{"formula": "clean (111) surface of copper", "case": "reaction [C2F3O2]* + HfCp(NMe2)3 → NMe2* + [C2F3O2]Hf(C5H5)(NMe2)2* (HfCp(NMe2)3 = (cyclopentadienyl)tris(dimethylamido)hafnium) at a full inhibitor layer of CF3COOH (bound by CF3COOH → C2O2F3* + ½ H2; 6.1 per nm²), 10 Pa gas pressure, 1.48 nm² cell", "xc": "transition-state theory on r2SCAN+rVV10", "remark": "not checked against measurements; a surface atom is drawn up, over an unknown barrier; an unconfirmed saddle; its electronic state is in doubt; the adsorbed precursor is ionized, so this holds only at about one per cell; the product can fall back, so it assumes a further step that takes 1 s; with estimated vibrations", "log10 of the net rate per site in s⁻¹ at 150 °C, for this reaction in the absence of competing ones": -24.1, "log10 of the net rate per site in s⁻¹ at 250 °C, for this reaction in the absence of competing ones": -22.5, "log10 of the net rate per site in s⁻¹ at 350 °C, for this reaction in the absence of competing ones": -21.3}
{"formula": "amorphous SiO2 with 4.1 OH per nm²", "case": "reaction Ru(acac)2(CO)2 → Ru(acac)2(CO)* + CO (Ru(acac)2(CO)2 = bis(acetylacetonato)dicarbonylruthenium) at a full inhibitor layer of bis(dimethylamino)dimethylsilane (bound by SiMe2(NMe2)2 + H* → SiC4H12N* + C2H7N; 2.1 per nm²), 1.45 nm² cell, gas at 10 Pa", "xc": "transition-state theory on r2SCAN+rVV10", "remark": "not checked against measurements; one patch of a glass that a learned potential made; the slab has a lower form; with estimated vibrations", "log10 of the net rate per site in s⁻¹ at 150 °C, for this reaction in the absence of competing ones": -23.3, "log10 of the net rate per site in s⁻¹ at 250 °C, for this reaction in the absence of competing ones": -19.6, "log10 of the net rate per site in s⁻¹ at 350 °C, for this reaction in the absence of competing ones": -17.0}
{"formula": "clean (0001) surface of ruthenium", "case": "reaction Ru(C6H6)(chd) → C12H13Ru* + H* (by C-H scission; Ru(C6H6)(chd) = (benzene)(1,3-cyclohexadiene)ruthenium) at a full inhibitor layer of bis(dimethylamino)dimethylsilane (bound by SiMe2(NMe2)2 → SiC6H17N2* + ½ H2; 1.9 per nm²), 10 Pa gas pressure, 1.57 nm² cell", "xc": "transition-state theory on r2SCAN+rVV10", "remark": "not checked against measurements; an unconfirmed saddle; assumes that the H is carried off; the inhibitors move aside, over an unknown barrier; with estimated vibrations", "log10 of the net rate per site in s⁻¹ at 150 °C, for this reaction in the absence of competing ones": -0.9, "log10 of the net rate per site in s⁻¹ at 250 °C, for this reaction in the absence of competing ones": -1.0, "log10 of the net rate per site in s⁻¹ at 350 °C, for this reaction in the absence of competing ones": -1.0}
{"formula": "amorphous Al2O3 with 7.2 OH/nm²", "case": "reaction O-H* + BCl3 → O-BCl2* + HCl, 10 Pa gas pressure, 1.11 nm² cell", "xc": "transition-state theory on optB88-vdW//r2SCAN+rVV10", "remark": "r2SCAN+rVV10 missed its lab check on sticking probabilities; a lower path may exist; includes a surface proton's move; one patch of a glass that a learned potential made; other bonds change too; the saddle may be that of another motion; the slab has a lower form; with estimated vibrations", "log10 of the net rate per site in s⁻¹ at 150 °C, for this reaction in the absence of competing ones": 4.3, "log10 of the net rate per site in s⁻¹ at 250 °C, for this reaction in the absence of competing ones": 4.3, "log10 of the net rate per site in s⁻¹ at 350 °C, for this reaction in the absence of competing ones": 4.3, "log10 of the net rate per site in s⁻¹ at 450 °C, for this reaction in the absence of competing ones": 4.3}